First-principles data

Q: What does RPBE give for NiAs-type nickel(II) sulfide?
A: The density of states within about 0.2 eV of the Fermi energy is 0.691 states/eV per atom.